First-principles data

Na2RbCs3Sb2 (P3m1) by PBEsol => wavenumber of the lowest-lying optical phonon at the Brillouin zone centre (negative if imaginary) 32.34 cm⁻¹
TaInSr2O6 (C2/m) by PBEsol => wavenumber of the lowest-lying optical phonon at the Brillouin zone centre (negative if imaginary) 72.90 cm⁻¹
orthorhombic TiBaO3, +3% shear deformation between [010] and [001] by PBEsol => wavenumber of the lowest-lying optical phonon at the Brillouin zone centre (negative if imaginary) -78.48 cm⁻¹, ⟨ε∞⟩ 6.082, mean long-wavelength refractive index 2.466; vs expt.: unstrained TiBaO3 (P4mm): electronic permittivity = 5.8 (from n squared); unstrained TiBaO3 (orthorhombic, Amm2): refractive index = 2.395 (at 589 nm, least principal value)
Hf2RuZn (Fm-3m) by r2SCAN => wavenumber of the lowest-lying optical phonon at the Brillouin zone centre (negative if imaginary) 102.8 cm⁻¹
zinc-blende AlP, (111) plane strained biaxially by +1.5% by PBEsol => wavenumber of the lowest-lying optical phonon at the Brillouin zone centre (negative if imaginary) 420.5 cm⁻¹, ⟨ε∞⟩ 8.356, mean phonon thermal conductivity κph at a temperature of 300 K 79.79 W/m·K, lattice contribution to the thermal conductivity normal to the c axis at 300 K 78.72 W/m·K, c-axis κ_lat at 300 K 81.93 W/m·K, isotropic average of the lattice thermal conductivity tensor at 300 K in the absence of isotopic disorder 79.79 W/m·K; vs expt.: unstrained AlP (F-43m): electronic permittivity = 7.54, thermal conductivity = 0.9 W/(cm K), or 90 W/(m K) (300 K); unstrained AlP (cubic, F-43m): thermal conductivity = 92 W/(m K); unstrained AlP (zincblende, F-43m): thermal conductivity = 90 W/(m K) (298 K)
TiVGe4 (C2/m) by PET-OMAD-S (machine-learned potential) => wavenumber of the lowest-lying optical phonon at the Brillouin zone centre (negative if imaginary) 110.6 cm⁻¹
AgCu2PS4 (I-42m) by r2SCAN => wavenumber of the lowest-lying optical phonon at the Brillouin zone centre (negative if imaginary) 35.16 cm⁻¹, ⟨ε∞⟩ 8.021, mean long-wavelength refractive index 2.832
AlNi2AgO4 (I-42m) by PBEsol => wavenumber of the lowest-lying optical phonon at the Brillouin zone centre (negative if imaginary) 48.31 cm⁻¹
PdZr2Sb3 (P-4m2) by PET-OMat-S (machine-learned potential) => wavenumber of the lowest-lying optical phonon at the Brillouin zone centre (negative if imaginary) 71.57 cm⁻¹
Cu4TiAgPt4 (Pmmm), -4.5% biaxial strain in (100), no Poisson relaxation by PBEsol => wavenumber of the lowest-lying optical phonon at the Brillouin zone centre (negative if imaginary) 52.37 cm⁻¹
IrHfLiSi (F-43m) by PBEsol => wavenumber of the lowest-lying optical phonon at the Brillouin zone centre (negative if imaginary) 176.7 cm⁻¹, mean phonon thermal conductivity κph at a temperature of 300 K 12.86 W/m·K, isotropic average of the lattice thermal conductivity tensor at 300 K in the absence of isotopic disorder 12.98 W/m·K
BeZn2CdS4 (P-42m) by PBEsol => wavenumber of the lowest-lying optical phonon at the Brillouin zone centre (negative if imaginary) 72.94 cm⁻¹, ⟨ε∞⟩ 6.002, mean long-wavelength refractive index 2.450, birefringence Δn (ne − no) -0.021
Pt3CaP (I4mm) by MACE-MPA-0 (machine-learned potential) => wavenumber of the lowest-lying optical phonon at the Brillouin zone centre (negative if imaginary) 75.53 cm⁻¹
Ga2Al3ScN6 (P3m1) by r2SCAN => wavenumber of the lowest-lying optical phonon at the Brillouin zone centre (negative if imaginary) 75.93 cm⁻¹
4Hb-TaS2 (P63/mmc), -2.25% biaxial strain in the (11-20) plane by rVV10 => wavenumber of the lowest-lying optical phonon at the Brillouin zone centre (negative if imaginary) 22.84 cm⁻¹
ZnCd4SeTe4 (I-4m2), (001) plane strained biaxially by -1.5% by PET-MAD-S 1.6 (machine-learned potential) => wavenumber of the lowest-lying optical phonon at the Brillouin zone centre (negative if imaginary) 29.94 cm⁻¹
GaNi4Lu (F-43m) by HSE06 => wavenumber of the lowest-lying optical phonon at the Brillouin zone centre (negative if imaginary) 98.82 cm⁻¹
GaSrN (P4/nmm) by HSE06 => wavenumber of the lowest-lying optical phonon at the Brillouin zone centre (negative if imaginary) 59.85 cm⁻¹
SnIrCa (P4/nmm), at 1.5 GPa by PET-OMAD-S (machine-learned potential) => wavenumber of the lowest-lying optical phonon at the Brillouin zone centre (negative if imaginary) 84.90 cm⁻¹
Zr3RuCd2 (P4/mmm) by PBEsol => wavenumber of the lowest-lying optical phonon at the Brillouin zone centre (negative if imaginary) 63.30 cm⁻¹
ZrHfY4N6 (C2/m), (001) plane strained biaxially by -3.6% by r2SCAN => wavenumber of the lowest-lying optical phonon at the Brillouin zone centre (negative if imaginary) 132.2 cm⁻¹
CdZnMg2Se4 (Cm), +3% biaxial strain in (010), no Poisson relaxation by PBEsol => wavenumber of the lowest-lying optical phonon at the Brillouin zone centre (negative if imaginary) 47.20 cm⁻¹
Al3GaSbAs3 (P3m1) by PBEsol => wavenumber of the lowest-lying optical phonon at the Brillouin zone centre (negative if imaginary) 44.19 cm⁻¹
RaAlInTe4 (I222), +2.4% uniaxial strain along [100], other dimensions held by r2SCAN => wavenumber of the lowest-lying optical phonon at the Brillouin zone centre (negative if imaginary) 26.53 cm⁻¹